Simulation summary

Compound  Case  Theory  Remark  O 1s XPS binding energy shift vs. the mean over O atoms in the defect-free film [eV]
amorphous InGaZnO4 of low density (5.53 g/cm³)  O atom (neighbours Ga at 1.82 Å (which has 4 O), In at 2.16 Å (6 O), In at 2.28 Å (4 O); 2.71 Å from the defect) at interstitial H (charge -1; as H on metal; nearest metals In at 1.7 Å, Ga at 2.9 Å, In at 2.9 Å, Ga at 3.4 Å and Ga at 3.5 Å)  LAK ΔSCF on r2SCAN geometries  not checked against measurements; a learned potential made the glass; usually not the lowest form at this charge; includes a lasting rearrangement of the glass; without the cell's charged background, about 0.2 eV higher per unit of positive charge  -0.60